Task: estimate the r2SCAN+rVV10 shifted to the HSE06 gap result for ScAgTe2 (space group R3m).
Answer: refractive index at 589 nm (across c) 4.17 and refractive index at 589 nm (along c) 4.16

Q: What does r2SCAN+rVV10 shifted to the HSE06 gap give for PaCs3S8 (space group I-42m)?
A: The refractive index at 589 nm (across c) is 2.18 and the refractive index at 589 nm (along c) is 2.32.

Task: estimate the r2SCAN+rVV10 shifted to the HSE06 gap result for In2AuLiSe4 (space group I-42m).
Answer: refractive index at 589 nm (across c) 2.85 and refractive index at 589 nm (along c) 3.05

Task: estimate the r2SCAN+rVV10 shifted to the HSE06 gap result for C16H10CuN12 (space group P-1).
Answer: refractive index at 589 nm (at 44° from a) 1.61, refractive index at 589 nm (at 46° from b) 1.90 and refractive index at 589 nm (at 41° from c) 2.04

Q: What does r2SCAN+rVV10 shifted to the HSE06 gap give for Ga2AlTe3 (space group C2/m)?
A: The refractive index at 589 nm (at 22° from c) is 3.20, the refractive index at 589 nm (along b) is 3.28 and the refractive index at 589 nm (at 39° from a) is 3.41.

Q: What does r2SCAN+rVV10 shifted to the HSE06 gap give for C14H20O6 (space group P-1)?
A: The refractive index at 589 nm (at 43° from c) is 1.49, the refractive index at 589 nm (at 53° from a) is 1.64 and the refractive index at 589 nm (at 47° from a) is 1.81.

Q: What does r2SCAN+rVV10 shifted to the HSE06 gap give for MgSr2BaBr8 (space group P2/m)?
A: The refractive index at 589 nm (at 33° from a) is 1.77, the refractive index at 589 nm (at 32° from c) is 1.78 and the refractive index at 589 nm (along b) is 1.80.

Task: estimate the r2SCAN+rVV10 shifted to the HSE06 gap result for PdAg3Cl7 (space group Cm).
Answer: refractive index at 589 nm (at 16° from c) 2.49, refractive index at 589 nm (at 18° from a) 2.45 and refractive index at 589 nm (along b) 2.41

Task: estimate the r2SCAN+rVV10 shifted to the HSE06 gap result for Rb2CsSbCl6 (space group R3).
Answer: refractive index at 589 nm (across c) 1.79 and refractive index at 589 nm (along c) 1.77

Task: estimate the r2SCAN+rVV10 shifted to the HSE06 gap result for C13H16AgClN2 (space group P-1).
Answer: refractive index at 589 nm (at 18° from b) 1.68, refractive index at 589 nm (at 46° from a) 1.80 and refractive index at 589 nm (at 39° from c) 1.87

Q: What does r2SCAN+U+rVV10 shifted to the HSE06 gap give for RbMnI2Cl (space group P4/mmm)?
A: The refractive index at 589 nm (across c) is 2.07 and the refractive index at 589 nm (along c) is 1.93.

Q: What does r2SCAN shifted to the HSE06 gap give for CsTh2(PO4)3 (space group C2/c)?
A: The refractive index at 589 nm (at 29° from c) is 1.73, the refractive index at 589 nm (along b) is 1.76 and the refractive index at 589 nm (at 42° from a) is 1.77.

Q: What does r2SCAN+rVV10 shifted to the HSE06 gap give for BaTlPS4 (space group P21/m)?
A: The refractive index at 589 nm (nearly perpendicular to the bc plane) is 2.35, the refractive index at 589 nm (along b) is 2.40 and the refractive index at 589 nm (at 8° from c) is 2.41.

Task: estimate the r2SCAN shifted to the HSE06 gap result for PtAgF6 (space group P-1).
Answer: refractive index at 589 nm (at 44° from c) 2.56, refractive index at 589 nm (at 51° from a) 2.73 and refractive index at 589 nm (at 37° from b) 2.81

Q: What does r2SCAN shifted to the HSE06 gap give for HfNF (space group R-3m)?
A: The refractive index at 589 nm (across c) is 2.35 and the refractive index at 589 nm (along c) is 2.23.

Q: What does r2SCAN+rVV10 shifted to the HSE06 gap give for Cu2KIBrCl (space group P21/m)?
A: The refractive index at 589 nm (along b) is 2.02, the refractive index at 589 nm (at 45° from c) is 2.02 and the refractive index at 589 nm (at 24° from a) is 2.10.

Q: What does r2SCAN shifted to the HSE06 gap give for Cs2NaRuOF5 (space group I4mm)?
A: The refractive index at 589 nm (across c) is 1.61 and the refractive index at 589 nm (along c) is 1.77.

Task: estimate the r2SCAN+rVV10 shifted to the HSE06 gap result for BaYAuTe3 (space group P21/m).
Answer: refractive index at 589 nm (along b) 3.31, refractive index at 589 nm (at 35° from a) 3.31 and refractive index at 589 nm (at 50° from c) 3.46

Q: What does r2SCAN+rVV10 shifted to the HSE06 gap give for C9H10N4O2 (space group P-1)?
A: The refractive index at 589 nm (at 37° from b) is 1.52, the refractive index at 589 nm (at 34° from c) is 1.97 and the refractive index at 589 nm (at 45° from a) is 2.35.

Q: What does r2SCAN+U shifted to the HSE06 gap give for NiCoCm2O6 (space group R-3)?
A: The refractive index at 589 nm (across c) is 4.74 and the refractive index at 589 nm (along c) is 4.51.

Task: estimate the r2SCAN+U shifted to the HSE06 gap result for SrFeP2O8 (space group P-1).
Answer: refractive index at 589 nm (at 57° from c) 1.24, refractive index at 589 nm (at 34° from b) 1.65 and refractive index at 589 nm (at 10° from a) 2.07

Task: estimate the r2SCAN+rVV10 shifted to the HSE06 gap result for C7H11N3O2S (space group P-1).
Answer: refractive index at 589 nm (nearly perpendicular to the ac plane) 1.56, refractive index at 589 nm (at 38° from c) 1.86 and refractive index at 589 nm (at 21° from a) 1.91

Task: estimate the r2SCAN shifted to the HSE06 gap result for AgZn2InS4 (space group I-42m).
Answer: refractive index at 589 nm (across c) 2.59 and refractive index at 589 nm (along c) 2.58

Q: What does r2SCAN shifted to the HSE06 gap+SOC give for Pb(SCN)Cl (space group Pnma)?
A: The refractive index at 589 nm (along a) is 2.70, the refractive index at 589 nm (along b) is 2.20 and the refractive index at 589 nm (along c) is 2.35.